a-InGaZnO<sub>4</sub> cooled at a rate of 270 × 10¹² K/s, O atom (bonded to 2 Ga and 1 Zn; 3.47 Å from the defect) at interstitial H (charge -1; as a hydroxyl; nearest metals Ga at 2.4 Å, In at 2.5 Å, Zn at 2.5 Å, In at 2.8 Å and In at 2.8 Å)
functional: r2SCAN
remark: not checked against measurements; a learned potential made the glass; metals trap two of the electrons, and in HSE06 such forms are almost never as stable as charge +1; includes a lasting rearrangement of the glass; without the cell's charged background, about 0.2 eV higher per unit of positive charge; with the core hole its sign may differ
O 1s BE shift (initial state only) vs. mean O BE of the defect-free film: -0.25 eV
initial-state O 1s core-level binding energy shift relative to the same atom in the defect-free structure: -0.31 eV